Computed values

ruthenium monosilicide (RuSi) (space group Pm-3m), under a constant hydrostatic pressure of 4 GPa, in tension along [100], other stresses relaxed, stress and strain counted from the hydrostatic state; r²SCAN (remark: past the first instability in r2SCAN); true stress σ at a tensile strain of 8.8%: 29.7 GPa; true stress σ at a tensile strain of 10%: 30.9 GPa; true stress σ at a tensile strain of 10.9%: 31.0 GPa; true stress σ at a tensile strain of 12.5%: 30.3 GPa; true stress σ at a tensile strain of 15%: 28.9 GPa
indium arsenide (InAs) (space group F-43m), under a constant hydrostatic pressure of 4 GPa, in tension along [100], other stresses relaxed, stress and strain counted from the hydrostatic state; GGA-PBEsol; true stress σ at a tensile strain of 1%: 0.48 GPa; true stress σ at a tensile strain of 2.5%: 1.22 GPa; true stress σ at a tensile strain of 5%: 2.62 GPa; true stress σ at a tensile strain of 7.5%: 4.13 GPa; true stress σ at a tensile strain of 10%: 5.77 GPa; true stress σ at a tensile strain of 12.5%: 7.46 GPa
tin monoxide (SnO) (space group P4/nmm), litharge structure, in tension along [001], other stresses relaxed; optB88-vdW; true stress σ at a tensile strain of 1%: 0.25 GPa; true stress σ at a tensile strain of 2.5%: 0.55 GPa; true stress σ at a tensile strain of 5%: 1.00 GPa; true stress σ at a tensile strain of 7.5%: 1.29 GPa; true stress σ at a tensile strain of 10%: 1.46 GPa; true stress σ at a tensile strain of 12.5%: 1.58 GPa
AlAs (space group F-43m), in uniaxial strain normal to (100), lateral lattice held; GGA-PBEsol; true stress σ at a tensile strain of 36%: 22.1 GPa; true stress σ at a tensile strain of 39%: 22.0 GPa; true stress σ at a tensile strain of 42%: 21.7 GPa; true stress σ at a tensile strain of 45%: 21.1 GPa
tantalum nitride (TaN) (space group P-62m), ε-phase structure, in tension along [2-1-10], other stresses relaxed; GGA-PBEsol; true stress σ at a tensile strain of 15%: 52.0 GPa; true stress σ at a tensile strain of 17.5%: 56.6 GPa; true stress σ at a tensile strain of 20%: 59.4 GPa; true stress σ at a tensile strain of 20.5%: 59.6 GPa; true stress σ at a tensile strain of 20.8%: 59.6 GPa; true stress σ at a tensile strain of 21.2%: 59.0 GPa
ruthenium (Ru) (space group P6_3/mmc), ordered Sc-for-Ru substitution (1 per 16 Ru sites), neutral Ru15Sc cell of symmetry P-6m2, in tension along [0001], other stresses relaxed; GGA-PBEsol; true stress σ at a tensile strain of 13.6%: 33.9 GPa; true stress σ at a tensile strain of 15%: 33.8 GPa; true stress σ at a tensile strain of 17.5%: 33.1 GPa
tungsten (W) (space group Im-3m), ordered As-for-W substitution (1 per 16 W sites), neutral W15As cell of symmetry Pm-3m, in tension along [100], other stresses relaxed; RPBE; true stress σ at a tensile strain of 1%: 3.08 GPa; true stress σ at a tensile strain of 2.5%: 7.32 GPa; true stress σ at a tensile strain of 5%: 13.0 GPa; true stress σ at a tensile strain of 7.5%: 17.2 GPa; true stress σ at a tensile strain of 10%: 19.9 GPa; true stress σ at a tensile strain of 12.5%: 21.5 GPa
zinc oxide (ZnO) (space group P6_3mc), wurtzite structure, under a constant hydrostatic pressure of 4 GPa, in tension along [0001], other stresses relaxed, stress and strain counted from the hydrostatic state; RPBE; true stress σ at a tensile strain of 1%: 1.39 GPa; true stress σ at a tensile strain of 2.5%: 3.60 GPa; true stress σ at a tensile strain of 5%: 7.61 GPa; true stress σ at a tensile strain of 7.5%: 11.9 GPa; true stress σ at a tensile strain of 10%: 16.3 GPa; true stress σ at a tensile strain of 12.5%: 20.2 GPa